Task: estimate the r2SCAN result for CsAg4Sb2 (Cmmm).
Answer: average volume per atom 28.6 Å³ per atom